| crystal | space group | case | theory | remark | result |
|---|---|---|---|---|---|
| Te(iPr)2 adsorbed on hydroxylated α-Al2O3(0001), with 15.3 bridging OH per nm² | - | molecular adsorbate, areal density 0.73 nm⁻² | r2SCAN+rVV10 | not checked against measurements | binding energy to the surface (negative if bound) -0.76 eV |
| appearance of Br⁺ from gaseous Si2Br6 under electron impact (co-products: SiBr3SiBr2 + 2 e⁻) | - | parent molecule: hexabromodisilane | r2SCAN-D4//ωB97X-D3(BJ) | not checked against measurements | thermochemical onset at 0 K 15.50 eV |
| AlMe2Cl adsorbed on Ge(110), with one H on each top Ge atom | - | coverage 0.74 per nm², intact | ωB97M-V//r2SCAN+rVV10 | not checked against measurements | Ead with ½ E([AlMe2Cl]2) as the gas-phase reference 0.13 eV |
| 3C-SiC (space group F-43m) with 0.926% of the Si atoms replaced by B (4.5×10²⁰ cm⁻³) | - | neutral dopants arranged periodically, fixed undoped r2SCAN cell, without spin-orbit interaction | LAK on r2SCAN geometries | the same calculation in HSE06 missed its lab check | hole optical mass 0.712 m0; unscreened plasma frequency 0.931 eV |
| gas-phase dissociative ionization e⁻ + Si(OH)(OMe)2 → Si(OMe)2⁺ + OH + 2 e⁻ | - | - | CCSD(T)//ωB97X-D3(BJ) | not checked against measurements | thermochemical onset at 0 K 11.96 eV |
| a free-standing (011) film of 8 cation layers cut from monoclinic (P21/c) HfO2 | - | with 5 H2O taken up on each face per 37 Å² cell | one-shot HSE06 on r2SCAN+rVV10 orbitals and geometries | this method missed its lab check; some molecules are loosely bound and turn easily; sensitive to the arrangement of H; the k-mesh can miss a band edge | bulk-referenced ionization potential (average of the two surfaces) 6.19 eV |
| gas-phase dissociative electron attachment e⁻ + GeH3(NHtBu) → GeH3⁻ + NHtBu | - | - | PBE0-D3(BJ)//ωB97X-D3(BJ) | not checked against measurements | thermochemical onset at 0 K 1.60 eV |
| reaction of adsorbed Ti(C2H5)I3 with adsorbed H to give adsorbed TiI3 and adsorbed C2H6 on Al-terminated γ-TiAl(110) | - | - | harmonic transition-state theory on optB88-vdW//rev-vdW-DF2 | the same calculation in rev-vdW-DF2 missed its lab check on barriers; a much lower path may exist | log10(kf/s⁻¹) at 200 °C, per site at unit coverages -2.1; log10(kf/s⁻¹) at 300 °C, per site at unit coverages 0.6; log10(kf/s⁻¹) at 400 °C, per site at unit coverages 2.5; log10 of the reverse rate constant in s⁻¹ at 300 °C, per site at unit coverages -1.8 |
| Ru(tmm)(CO)3 adsorbed on Ru/Si-terminated CsCl-type RuSi(110) precovered with 2.4 tmm per nm² | - | 1.7 nm² cell, tmm: trimethylenemethane | rev-vdW-DF2 | - | net charge of the adsorbed species by Bader analysis -0.03 e; ΔΦ_ads 0.15 eV; wavenumber of the stiffest harmonic adsorbate mode 3137 cm-1 |
| [FeCl5(H2O)]²⁻(aq) | - | octahedral sextet, five unpaired electrons | B3LYP-D4/C-PCM with no outer waters | - | oxygen–hydrogen bond length for the most positive hydrogen 0.974 Å; zero-point energy correction 76.5 kJ mol⁻¹; CN(Fe) 6 |
| hexagonal TiB2 (titanium diboride) | P6/mmm | neutral V_Ti, element-rich limits at μi = μi(pure element) or where a vacancy formation energy reaches zero, other compounds neglected | RPBE on r2SCAN geometries | not checked against measurements; may not be converged with the cell's size | formation energy under Ti-rich conditions 4.92 eV; formation energy under B-rich conditions 1.81 eV |
| Mg in place of one Ir atom 4.4 Å below the Al/Ir-terminated IrAl(110) surface | - | - | r2SCAN+rVV10 on rescaled rev-vdW-DF2 geometries | the same calculation in rev-vdW-DF2 missed its lab check on pure metals | E_sub (Mg replacing Ir, solid Mg and Ir as references) 2.04 eV |
| polar orthorhombic (Pca21) HfO2 with La on 6.25% of the cation sites, Si on 3.12% of the cation sites and compensating vacancies on 1.56% of the O sites | - | stress-free, one quasi-random Hf29La2SiO63 cell | r2SCAN | not checked against measurements; a more distorted form of the stress-free polar phase is lower | a 5.287 Å; b-axis length 5.073 Å; c-axis lattice constant 5.101 Å |
| cubic ZrO2 (111) slab model (space group P-43m, 5 cation layers, no substrate) | - | at +3% biaxial strain, bare, held to its symmetry | r2SCAN on r2SCAN+rVV10 geometries | not checked against measurements | E_bulk(parent crystal, same strain) − E_bulk(monoclinic P21/c, unstrained) 152.9 meV per cation |
| [Ta(C6H6O7)(OH)3(H2O)]⁰(aq) | - | octahedral, singlet, ligand bound by 1 alcohol O and 1 carboxyl O, protonated at carboxyl O ×2; ligand, in any protonation state: citrate | B3LYP-D4/C-PCM with 12 explicit outer waters | - | mean bond length from Ta to the ligand's alcohol O 2.065 Å; mean tantalum–carboxyl oxygen bond length 2.093 Å; d_avg(Ta–OH) 1.906 Å; ⟨r(Ta–OH2)⟩ 2.254 Å; count of donated hydrogen bonds to outer-sphere water 4; number of hydrogen bonds accepted from outer-sphere water molecules 5 |
| Mo3Si | Pm-3n | randomly placed Si atoms on Mo sites, 12.0 per 100 lattice sites, or 16% of the Mo sites | r2SCAN on PBEsol geometries | - | Fermi-level DOS per atom 0.50 states/(eV atom) |
| gas-phase reaction Al(C2H5)2(acac) → Al(CH3C(O)CHC(CH2)O)(C2H5) + C2H6 | - | acac: acetylacetonate | CCSD(T)//PBE0-D3(BJ) | not checked against measurements | ΔH_rxn at 298 K 79.2 kJ mol⁻¹ |
| underdense amorphous InGaZnO4 of density 5.53 g/cm³ | - | O atom (bonded to 3 In; 3.22 Å from the defect) at an O vacancy (charge 0; the missing O was bonded to 3 In and 1 Ga; nearest metals In at 1.5 Å, Ga at 1.8 Å, In at 2.6 Å, In at 2.7 Å and Ga at 3.2 Å) | r2SCAN | not checked against measurements; a learned potential made the glass; includes a lasting rearrangement of the glass; with the core hole its sign may differ | initial-state O 1s core-level shift (CLS) from the mean O binding energy in the defect-free film -0.37 eV; initial-state contribution to the O 1s binding energy shift, referenced to the same atom with no defect present 0.04 eV |
| wurtzite-structure AlN containing 12.5 at.% magnesium and 12.5 at.% tin relative to total cations | - | fully relaxed, single Al36Mg6Sn6N48 SQS, single domain | LDA | the same calculation in r2SCAN+rVV10 missed its lab check | piezoelectric strain coefficient d33 7.9 pm/V; piezoelectric strain coefficient d31 -3.3 pm/V; piezoelectric strain coefficient d15 -4.1 pm/V; thin-film piezoelectric coefficient d33,f along c, substrate-clamped 5.64 pm/V |
| β-Si3N4(0001) with 6.0 NH2 and 6.0 NH per nm² | - | etch step (*N)2(*NH)Si(OCH3) + HF(g) + H2O(g) → (*N)2(*NH)SiF + CH3OH(g) + H2O(g) (HF replacing OCH3, with H2O as the proton's relay), 1.50 nm² cell | r2SCAN+rVV10 | - | top of the slab's occupied states relative to vacuum at the end of the step, with any evolved gas removed -4.42 eV; position of the slab's lowest empty electronic level after the step and loss of any gaseous product (vacuum level set to zero) -0.56 eV; change in supercell dipole along the outward surface normal, from the pre-reaction surface to the post-reaction surface free of gaseous products -0.10 e Å |
| 3C-SiC (space group F-43m) with 1.56% of the Si atoms replaced by Te (7.6×10²⁰ cm⁻³) | - | neutral dopants arranged periodically, fixed undoped r2SCAN cell, without spin-orbit interaction | HSE06 on r2SCAN geometries | not checked against measurements | Fermi level position with respect to the conduction band edge (EF − Ec) 0.637 eV |
| cubic In4AsP3 | P-43m | O_P, ordered alloy, chemical potentials referenced to the elemental phases | rev-vdW-DF2 with HSE06 band edges | not checked against measurements | energy of defect formation with the Fermi level at the gap centre -1.33 eV; equilibrium charge state for a mid-gap Fermi level 1 e |
| the reaction WHCp2* → WCp2* + H* on W(110) | - | - | RPBE//rev-vdW-DF2 | - | activation energy (Ea) relative to the adsorbed reactant state 0.25 eV |
| gaseous CH3Cl | - | name: chloromethane | ωB97X-D3(BJ) | - | charge on the C atom from Hirshfeld population analysis (HPA) -0.08 e; Hirshfeld charge per H atom 0.06 e; charge on the Cl atom from Hirshfeld population analysis (HPA) -0.09 e |
| gas-phase reaction SiHMe(OEt)2 → SiH(OEt)2 + Me | - | - | CCSD(T)//PBE0-D3(BJ) | - | BDE_298 397.2 kJ mol⁻¹ |
| In-Zn-O in the amorphous phase (In:Zn at. ratio 1:1) | - | O atom (bonded to 1 In and 3 Zn; 2.62 Å from the defect) at an O vacancy holding two H (charge +2; as one H on metal and a hydroxyl; the missing O was bonded to 3 In and 1 Zn; nearest metals Zn at 1.9 Å, In at 2.2 Å, In at 2.2 Å, In at 2.7 Å and Zn at 3.3 Å) | HSE06 on r2SCAN geometries | such values missed their lab check; a learned potential made the glass; the structure isn't a minimum in HSE06 | ¹⁷O quadrupole coupling constant (C_Q) -2.43 MHz |
| perovskite modification of LaAlO3 | - | epitaxial (001) film, -1% in-plane biaxial strain, I4/mcm symmetry, axes apc ≤ bpc | PBEsol | not checked against measurements | lattice constant a 3.742 Å; cell length b 3.742 Å; c lattice parameter 3.819 Å; V_cell/Z 53.46 Å³; avg. ∠M–X–M (X = anion linking MX₆ octahedra) 170.3 ° |
| an O vacancy with added S near the interface of amorphous Al2O3 on amorphous InGaZnO4 | - | 2.4 Å into the amorphous InGaZnO4 from interface 1 | r2SCAN | one site in one model; not checked against measurements | Eb(S) at constant q = +1 (vs. free S atom, Eb > 0 means bound) 3.59 eV; Eb(S) at constant q = 0 (vs. free S atom, Eb > 0 means bound) 4.94 eV |
| a-Zr2Al2O7 | - | reaction Al-O + NH3 → Al-NH2 + H-O of one molecule with one Al-O bond, at one 1.78 Å bond picked as typical, with the attacked Al bonded to 5 O, and the leaving O to 2 Al and 1 Zr at angles of 95° and 136° to the bond, in the product | r2SCAN+rVV10 | a learned potential made the glass; other bonds change too; the attacked bond doesn't fully break | net Bader charge of the aluminum atom under attack 2.46 e; QTAIM charge of the leaving O atom -1.54 e; net Bader charge on the reacting molecule's N -1.64 e; AIM charge on the hydrogen atom being transferred 0.64 e |
| the aqueous oxidation of the Si-H bond of Si(GeH3)(SiH3)(OH)-H (a cluster model of SiGe) by peracetic acid | - | 3 further explicit waters, etchant at 1 mol/L, multistep oxidation | ωB97M-V/SMD//B3LYP-D4 | this method missed its lab check | ΔG‡ component at 25 °C from the electronic energy in vacuum 58.4 kJ mol⁻¹; continuum solvation contribution to the Gibbs energy of activation at 25 °C -10.5 kJ mol⁻¹; zero-point correction to the Gibbs free energy barrier at 25 °C 0.0 kJ mol⁻¹; thermal contribution to the activation enthalpy (excluding zero-point energy) at 25 °C 0.5 kJ mol⁻¹; −TΔS contribution to ΔG‡ at 25 °C 53.4 kJ mol⁻¹ |
| V_O near the a-HfO2/a-SiO2 interface | - | 1.5 Å into the amorphous SiO2 from interface 1, total charge +2, reaction: H in the O vacancy + H on a nearby anion → the vacancy + H2 | HISS | one path at one site in one model; more than one step, with one saddle converged; the reactants have a lower arrangement; not checked against measurements | ΔE‡ (forward) 1.25 eV |
| single gas-phase pair of neutral Y and Sb atoms | - | putative electronic ground state | scalar-relativistic r2SCAN | - | highest occupied one-electron energy level at an internuclear separation of 1.3 Å -3.72 eV; highest occupied one-electron energy level at an internuclear separation of 1.4 Å -3.73 eV; highest occupied one-electron energy level at an internuclear separation of 1.5 Å -3.61 eV; highest occupied one-electron energy level at an internuclear separation of 1.6 Å -3.27 eV; highest occupied one-electron energy level at an internuclear separation of 1.8 Å -3.94 eV; highest occupied one-electron energy level at an internuclear separation of 2 Å -3.93 eV |